With GGA-PBE, we obtain for SrTaN2 (R-3m) a mass per unit volume of 9.23 g cm⁻³, a decomposition energy ΔE_d (compound minus competing phases) of 135 meV/atom, an E_coh per atom of 6.08 eV per atom and a density of states at the Fermi energy of 0.35 per eV per atom.
With r²SCAN, we obtain for PbPtS2 (P4bm, No. 100) a net magnetic moment μ of 0.00 μ_B/atom.
Calculations on a LaRh3Si2(110) slab (Imma, No. 74) with r²SCAN yield a surface energy σ of 1.86 J/m2.
Calculations on TlAlF4 (I4/mcm) with r²SCAN yield a net magnetic moment μ of 0.00 μ_B/atom.
With HSE06, we obtain for AgBiO2 (P21/m, No. 11) a calculated minimum direct energy gap of 2.86 eV.
With GGA-PBE, we obtain for an YAsTe(010) slab (Cmcm, No. 63) a surface energy σ of 0.01 J/m2.
With r²SCAN, we obtain for Pd3Ga4 (R-3m, No. 166) a formation energy per atom of -0.52 eV per atom.
With our DFT code (r2SCAN), we obtain for a solid solution of 2 mol% AlN in GaN, Mg-doped at a level of 10^15.2 cm⁻³, grown under hydrogen (10^0 bar, 950 °C, anion share 1) and thermally annealed at 950 °C (remark: hydrogen from H2 or its compound with the anion, whichever gives it the lower chemical potential) a Fermi energy ε_F at a temperature of 300 K of 0.287 eV and an acceptor ionisation energy of 0.219 eV.
Calculations on an AcTe(211) slab (Pm-3m, No. 221) with r2SCAN+rVV10 yield a surface energy σ of 0.82 J/m2.
With r²SCAN, we obtain for CsTh2ZrAs4 (R-3m, No. 166) a formation energy per atom of -1.26 eV per atom.
With a search for surface states (r2SCAN), we obtain for BaMg2BiSb (P3m1, No. 156) a calculated total in-gap energy width of surface states of 0.00 eV, a calculated intrusion of filled surface bands into the bulk gap of 0.00 eV and a calculated in-gap extent of unoccupied surface states below the bulk CBM of 0.00 eV.
Calculations on GaP doped to 10^17.7 cm⁻³ with beryllium, grown at 900 °C in 10^−2 bar of hydrogen with the anion chemical potential a fraction 0.45 of the way from the anion-poor to the anion-rich limit, and subsequently annealed at 500 °C with HSE (33% exact exchange) defect energies in mass action yield a log10 p (cm^-3) of 17.64 and a supersaturation expressed as a chemical potential difference of -0.715 eV.
Calculations on YZr2AlN (Cmcm) with r²SCAN yield a calculated bandgap energy of 0.00 eV.
Calculations on Y2BrF5 (P21/c, No. 14) with r²SCAN yield a calculated bandgap energy of 5.17 eV.
Calculations on Pr2Pd3Ge5 (Ibam, No. 72) with r²SCAN yield a formation energy per atom of -0.78 eV per atom.
Calculations on VNiPt7 (P312) with r²SCAN yield a V/N of 14.7 Å³ per atom.
Calculations on Ca2Ir2Ge (Immm, No. 71) with r²SCAN yield a net magnetic moment μ of 0.00 μ_B/atom.
Calculations on RhPd2AuBe2 (P4/mmm, No. 123) with GGA-PBEsol yield a V/N of 12.4 Å³ per atom.
Calculations on a Nd3Cu4Ge4(121) slab (Immm, No. 71) with RPBE yield an adsorption energy of atomic hydrogen at the GGA-RPBE level of -0.38 eV.
With r2SCAN+rVV10, we obtain for Sn2SiO4 (C2/c, No. 15) a formation energy per atom of -2.07 eV per atom.
With VASP (PBEsol with hybrid band edges), we obtain for Si, doped with 10^20 cm⁻³ B, grown at 800 °C a log10 p (cm^-3) of 20.00, a decimal logarithm of the compensation charge density in cm⁻³ of 12.6 and a supersaturation expressed as a chemical potential difference of 0.399 eV.
Calculations on SnMoO5 (P-1) with r²SCAN yield a net magnetic moment μ of 0.00 μ_B/atom.
Calculations on Sc2CF2 (P-3m1, No. 164) with GW (G₀W₀@r2SCAN) yield a calculated bandgap energy of 2.15 eV.
Calculations on a BeInF5(011) slab (Pnma, No. 62) (against: InP) with HSE06, with the vacuum from r2SCAN+rVV10 yield a HSE06 ionization potential of 10.76 eV and an EA (HSE06) of 3.08 eV.